DFT results

- monoclinic molybdenum manganese boride (Mo₃MnB₄) (Pm, no. 6): r2SCAN meta-GGA formation energy per atom -0.48 eV atom⁻¹